First-principles data

Within PBEsol, Ga on C's site in 3C-SiC (F-43m) (charge -1) is found to have a direction-independent on-site spring constant k of gallium of 22.8 eV/Å².